Computed values

When monoclinic K2Ba2O3 (C2/m, #12) is calculated with r²SCAN + SOC, the VB spin splitting is 0.00 meV, the spin-splitting parameter α of the valence band is 0.00 eV Å, the spin splitting of the conduction band is 0.00 meV and the linear spin-splitting coefficient of the conduction band is 0.00 eV Å. We ran r2SCAN meta-GGA on hexagonal Am (P63/mmc, #194) and found that its E_form is 0.00 eV per atom. We ran r2SCAN meta-GGA on LaPtZn2 (Cmcm) and found that its interband imaginary permittivity ε″ at 3 eV is 12 and its interband imaginary permittivity ε″ at 5 eV is 6.5. We ran r2SCAN meta-GGA on marcasite-type OsTe2 and found that its a-axis hole mass mh,a is 0.39 mₑ, its mh* (∥ c) is 0.59 mₑ and its hole effective mass along the b axis is 0.95 mₑ. When monoclinic Nd2HgO4 (C2/m, #12) is calculated with r2SCAN meta-GGA, the electron band mass is 1.20 mₑ. When Y2Cu2Au (C2/m) is calculated with r2SCAN meta-GGA, the CIELAB lightness is 81, the colour parameter a* is 2, the CIELAB b* (+ yellow, − blue) is 13 and the C*ab is 14. We ran r2SCAN meta-GGA on orthorhombic YCo6Ga6 (Immm, #71) and found that its Co–Co nearest-neighbor distance is 2.47 angstrom, its closest Co–Ga contact distance is 2.49 angstrom and its closest Y–Ga contact distance is 2.91 angstrom. We ran r2SCAN meta-GGA on monoclinic Sr8ZnGa2 (C2/m, #12) and found that its volume magnetization μ0M is 0.010 T and its spin polarization of the density of states at the Fermi level is 53 %. When monoclinic MnICl (P21/m, #11) is calculated with r²SCAN+U+rVV10, the electron effective mass parallel to the layers is 1.2 mₑ, the electron effective mass for density of states calculations is 4.7 mₑ, the CB effective density of states at 300 K is 2.5e+20 cm⁻³, the ΔE to next CB (same spin) is 0.18 eV, the hole effective mass mp* is 0.81 mₑ and the hole eff. mass (in-plane) is 0.57 mₑ. We ran r2SCAN meta-GGA on orthorhombic SmIrSb (Pnma, #62) and found that its plasma energy ħω_p is 3.46 eV, its RMS Fermi velocity is 4.71 ×10⁵ m/s, its product of resistivity and mean free path is 20.4 ×10⁻¹⁶ Ω m², its ωp,min is 2.70 eV, its Drude plasma energy (maximum over directions) is 4.60 eV and its figure of merit ρλ along the optimal transport axis is 11.2 ×10⁻¹⁶ Ω m². When orthorhombic Sr2Rh2Al (Immm, #71) is calculated with r2SCAN meta-GGA (remark: metallic, and in good metals electrons carry most of the heat), the Pugh's ratio B/G is 2.17, the P-wave velocity VP is 4.04 km/s, the shear sound velocity is 2.15 km/s, the mean sound velocity vm is 2.41 km/s, the T_Debye is 252 K and the minimum phonon thermal conductivity is 0.57 W m-1 K-1. We ran r²SCAN+U on rhombohedral Mg2TaVO6 (R3, #146) and found that its me* (∥ ab) is 31 mₑ and its electron mass parallel to the c-axis is 8.3 mₑ. When rhombohedral MgHfAs2 (R-3m, #166) is calculated with r2SCAN meta-GGA, the E_form is -0.93 eV per atom. We ran r²SCAN+rVV10 on triclinic C17H8Fe2O5 (P-1, #2) and found that its mean atoms-in-molecules (AIM) charge on Fe is 0.83 e, its mean atoms-in-molecules (AIM) charge on H is 0.09 e, its mean atoms-in-molecules (AIM) charge on C is 0.21 e and its mean atoms-in-molecules (AIM) charge on O is -1.21 e. We ran r²SCAN+rVV10 on monoclinic SrLa4Se5 (C2/m, #12) and found that its interband imaginary permittivity ε″ at 0.5 eV is 64, its interband imaginary permittivity ε″ at 0.75 eV is 16, its interband imaginary permittivity ε″ at 1 eV is 6.0, its interband imaginary permittivity ε″ at 1.25 eV is 3.1, its interband imaginary permittivity ε″ at 1.5 eV is 2.3 and its interband imaginary permittivity ε″ at 2 eV is 2.5. We ran r²SCAN+rVV10 on monoclinic Cs6HI3Cl2 (C2/m, #12) and found that its effective mass of holes in a direction inclined at 12° to [10−1] is 12 mₑ, its effective mass of holes in a direction inclined at 12° to [101] is 33 mₑ and its hole effective mass along the b axis is 49 mₑ. When monoclinic Ba2MgIn3 (Cm, #8) is calculated with r2SCAN meta-GGA, the CIELAB lightness is 80, the colour parameter a* is 0.00, the CIELAB b* (+ yellow, − blue) is -1 and the C*ab is 1. We ran r2SCAN meta-GGA on η2-CuAl (C2/m, #12) and found that its mean atoms-in-molecules (AIM) charge on Cu is -1.47 e and its mean atoms-in-molecules (AIM) charge on Al is 1.47 e. When tetragonal Th4Si2AsSe (I4/mmm, #139) is calculated with r²SCAN+rVV10, the plasma energy ħω_p is 4.26 eV, the RMS Fermi velocity is 5.84 ×10⁵ m/s, the product of resistivity and mean free path is 16.2 ×10⁻¹⁶ Ω m², the ωp,min is 4.25 eV, the Drude plasma energy (maximum over directions) is 4.27 eV and the figure of merit ρλ along the optimal transport axis is 15.8 ×10⁻¹⁶ Ω m². We ran r²SCAN+U+rVV10 on Mn(NH3)2F2 (C2/m) and found that its n(F 2p) per atom summed over filled states is 5.7 and its centre of gravity of the occupied F 2p states with respect to the top of the valence band is -4.54 eV. When the 151Eu nuclear gamma resonance (NGR) spectrum of pyrochlore Eu2Hf2O7 is calculated with r2SCAN meta-GGA, the Eu isomer shift δ (vs. EuF3) is 0.0 mm/s. When CuHgPu2O8 (P2/m) is calculated with r²SCAN+U, the cell volume per atom is 13.6 Å^3/atom. We ran r2SCAN meta-GGA on monoclinic Ag2HfF6 (C2/c, #15) and found that its effective mass of holes in a direction inclined at 3° to [101] is 4.7 mₑ and its hole effective mass along the b axis is 7.4 mₑ. When tetragonal Nb2RhPd (P4/mmm, #123) is calculated with r2SCAN meta-GGA (remark: metallic, and in good metals electrons carry most of the heat), the Pugh's ratio B/G is 2.81, the P-wave velocity VP is 5.58 km/s, the shear sound velocity is 2.74 km/s, the mean sound velocity vm is 3.07 km/s, the T_Debye is 364 K and the minimum phonon thermal conductivity is 0.97 W m-1 K-1. When tetragonal W2RhB2 (P4/mbm, #127) is calculated with r2SCAN meta-GGA, the interband imaginary permittivity ε″ at 3 eV is 22 and the interband imaginary permittivity ε″ at 5 eV is 12. We ran r2SCAN meta-GGA on Ti2Ta3Nb2 (C2/m) and found that its interband imaginary permittivity ε″ at 3 eV is 16 and its interband imaginary permittivity ε″ at 5 eV is 17. When trigonal BiTiSbO6 (P312, #149) is calculated with r2SCAN meta-GGA, the electron band mass is 1.10 mₑ. When Cu3TaTeSe2S (Cm) is calculated with r2SCAN meta-GGA, the energy separation between the two highest valence bands is 0.01 eV. We ran r2SCAN meta-GGA on tetragonal ZnAs2 (P43212, #96) and found that its bulk modulus B is 61 GPa. Measurements on ZnAs2 (P21/c) find a bulk modulus of 56 GPa. When monoclinic NiRu3As6P2 (P2/m, #10) is calculated with r2SCAN meta-GGA, the stiffness coefficient c44 is 76.2 GPa, the stiffness coefficient c55 is 136 GPa, the stiffness coefficient c66 is 131 GPa, the stiffness coefficient c15 is 1.1 GPa, the stiffness coefficient c25 is -2.8 GPa and the stiffness coefficient c35 is -9.5 GPa. When monoclinic BiInS3 (P21/m, #11) is calculated with r²SCAN+rVV10 shifted to the HSE06 gap, the refractive index in the long-wavelength limit is 3.02, the optical permittivity ε_opt is 9.09, the 589 nm refractive index is 3.46, the long-wavelength Δn is 0.243, the optical birefringence at 589 nm is 0.388 and the absorption threshold for vertical transitions at α = 1 μm⁻¹ is 2.35 eV. When monoclinic Ce(SH)2Br (P21/m, #11) is calculated with r2SCAN meta-GGA, the calculated smallest direct band-gap energy Eg,dir is 1.01 eV.